Simulation summary

## H-terminated Ge(001)-(2×1), reaction H* + H* → H2(g) (recombinative desorption) at facing atoms of two dimer rows (Ge-H and Ge-H), surface supercell of 2.56 nm²
r2SCAN+rVV10 results
remark: this method missed its lab check on barriers
forward activation energy: 2.13 eV
reverse barrier from the adsorbed products: 0.49 eV